neutral Cl atom interacting with a neutral Rb atom in vacuum, b = 0 trajectory on the lowest electronic state found, as a function of relative translational energy; scalar-relativistic ωB97M-V (remark: not checked against measurements); closest-approach distance at 1 eV 1.946 angstrom; closest-approach distance at 3 eV 1.862 angstrom; closest-approach distance at 10 eV 1.669 angstrom; closest-approach distance at 30 eV 1.387 angstrom; closest-approach distance at 100 eV 1.065 angstrom; closest-approach distance at 300 eV 0.789 angstrom
amorphous HfO<sub>2</sub> with an OH coverage of 6.7 nm⁻², etch step *Hf + *OH + HF(g) → *Hf-F + H2O(g) (HF turning OH into H2O), periodic surface cell, 1.19 nm² in area; RPBE//r2SCAN+rVV10 (remark: not checked against measurements; one patch of a glass that a learned potential made; other bonds change too); ΔE<sub>r</sub> from isolated reactants to desorbed products -0.65 eV; ΔE<sub>rxn</sub> (separated reactants → adsorbed products, before desorption) -0.97 eV
Ca/Ge co-substituted wurtzite AlN with cation-site fractions of 12.5% Ca and 12.5% Ge, zero pressure, single Al<sub>36</sub>Ca<sub>6</sub>Ge<sub>6</sub>N<sub>48</sub> SQS realization, lowest switching path found with all atoms free to move independently, 48 f.u.; r2SCAN meta-GGA (remark: not checked against measurements); energy barrier to polarisation reversal, ΔE<sub>b</sub> 63.3 meV per formula unit
In-Zn-O in the amorphous phase (In:Zn at. ratio 2:1), O atom (bonded to 3 In and 1 Zn; 2.68 Å from the defect) at interstitial H (charge -1; as a hydroxyl; nearest metals In at 2.3 Å, Zn at 2.3 Å, In at 2.4 Å, In at 2.5 Å and In at 2.9 Å); LAK on r2SCAN geometries (remark: such values missed their lab check; a learned potential made the glass; it may ionize in a larger cell; metals trap two of the electrons, and in HSE06 such forms are almost never as stable as charge +1; includes a lasting rearrangement of the glass); NQCC C_Q for ¹⁷O 2.76 MHz
hcp Ru(0001) / 4 atomic planes of bcc Mo(110) / hcp Ru(0001) junction, stack listed bottom to top, 15:14:15 surface unit cells, maximum strain 1.8%, twist between close-packed rows of successive crystals 11° then 11°; RPBE (remark: the same calculation in r2SCAN missed its lab check; an idealized interface); thermodynamic work of adhesion, Mo/upper Ru interface 4.24 J m-2
tin atom replacing tungsten next to a missing sulfur atom in a free-standing 2H-WS<sub>2</sub> monolayer; HSE06 hybrid DFT (remark: such sites, shapes and spins missed their lab check); nearest-neighbor Sn–S distance in charge state -1 2.60 angstrom; net Bader charge of Sn in the -1 charge state 1.19 e; total spin moment, charge state -2 0.0 μB; nearest-neighbor Sn–S distance in charge state -2 2.57 angstrom; net Bader charge of Sn in the -2 charge state 1.23 e
initially bare wurtzite ZnO(10-10) with 1.5 O/nm² each replaced by 2 Br, removal of one surface atom as ZnBr2(g), periodic surface cell, 1.34 nm² in area; RPBE//r2SCAN+rVV10 (remark: not checked against measurements; an upper bound); lowest removal energy found among the sites, with any ligands supplied by the surface 1.65 eV
Si(001)-(2×1) with SB steps having rebonded edges and H passivation away from the reaction site, reaction H2Se(g) → SeH* + H* (dissociative adsorption) at two neighbouring rebonded atoms at a step's foot (bare Si and bare Si), slab model with a 4.73 nm² lateral cell; r2SCAN+rVV10 (remark: this method missed its lab check on barriers); activation barrier relative to the adsorbed state 0.05 eV; E<sub>TS</sub> − E(separated reactants) -0.25 eV; reverse barrier 2.74 eV; overall kinetic barrier (largest cumulative energy climb between any state and a later one) 0.05 eV
alpha-gallium nitride, Ge-on-Ga substitution adjacent to a vacant Ga site, charge -1, spin 1/2, about Cs symmetry, nucleus: Ge with 4 N at 1.79 to 1.91 Å, part of the defect, 5.12 Å from the atom with the most spin; HSE06 hybrid DFT (remark: the isotropic part lacks core polarization); smallest-magnitude principal value of the ⁷³Ge hyperfine tensor 0.06 MHz; principal HFCC A(⁷³Ge), intermediate in magnitude 0.15 MHz; ⁷³Ge A-tensor eigenvalue of largest magnitude 0.17 MHz
gaseous (allyl)(cyclopentadienyl)palladium (PdCp(allyl)), C atom (bonded to H, 2 C and Pd; C-C 1.42 Å, C-Pd 2.06 Å), in the isolated-molecule limit; HSE06 ΔSCF on r2SCAN+rVV10 geometries (remark: its lab check passed, but lacked some of these elements); vacuum-referenced C 1s core-level binding energy calibrated against one experimental peak 290.87 eV; shift in C 1s core ionisation energy relative to carbon attached to 4 H in CH<sub>4</sub> gas 0.03 eV
amorphous SiO<sub>2</sub> with a surface Si-CH<sub>3</sub> density of 4.1 nm⁻², F atom (bonded to Si of the surface) of reacted F2 (split into F (on Si) and CH3F (with CH3 from the slab, with no bond to the surface)), surface coverage 0.69 nm⁻²; HSE06 ΔSCF on r2SCAN+rVV10 geometries (remark: its lab check passed, but had no case like this; one small patch, and a learned potential made the glass; other products may be lower); F 1s binding energy (referenced to the vacuum level of the adsorbate-free surface, calibrated to one measured line) 691.59 eV
Mo(CO)₃(ads) on Mo₃Si(110) with Si termination; rev-vdW-DF2; Bader net charge Q<sub>ads</sub> -0.07 e; change in work function due to adsorption of one adsorbate per 1.35 nm² 0.49 eV; highest harmonic vibrational frequency of the adsorbate 1975 1/cm
amorphous WO3 with 4.1 OH per nm² (a model of tungsten's native oxide), carrying the product of O-H* + Ru(EtCp)2 → O-Ru(EtCp)* + EtCpH, reaction Ru(EtCp)* + H2 → RuH* + EtCpH, 1.46 nm² of surface per supercell; HSE06-D3(BJ)//r2SCAN+rVV10 (remark: not checked against measurements; a structure isn't fully relaxed; one patch of a glass that a learned potential made; the reference surface relaxed to a lower form); ΔE, separated reactants → adsorbed products 1.12 eV; E<sub>des</sub> of the gaseous product 2.00 eV
F-for-O substitution in amorphous In-Zn oxide with 1 In to every 5 Zn, O site originally coordinated by four Zn atoms at 1.94, 1.94, 2.03 and 2.14 Å; HISS (remark: a learned potential made the glass; not checked against measurements; one site in one model); ΔE<sub>rxn</sub> of O vacancy filling (½F<sub>2</sub> reference, charge 0 → +1, E<sub>F</sub> = E<sub>C</sub>, negative when favored) -4.99 eV; ΔE<sub>rxn</sub> of O vacancy filling (½F<sub>2</sub> reference, charge +2 → +1, E<sub>F</sub> = E<sub>C</sub>, negative when favored) -4.59 eV
amorphous ZrO<sub>2</sub> sandwiched between TiN(001) electrodes, O atom (bonded to 3 Zr at 2.06 to 2.21 Å; 4.3 Å into the amorphous ZrO2 from the electrode's outer plane) in a stack; PBEsol ΔSCF on r2SCAN geometries (remark: atoms' shifts narrowly missed their lab check; one small model of the interface; the stack has a lower, rebuilt form; the oxide's binding energies are probably too high); Fermi-level-referenced O 1s binding energy (calibrated with one measured line) 530.95 eV
(210) twin plane in monoclinic ZrO<sub>2</sub>; r2SCAN meta-GGA (remark: not checked against measurements; the cut leaves faces that lie above the crystal's plain ones); W<sub>sep</sub> 2.04 J m-2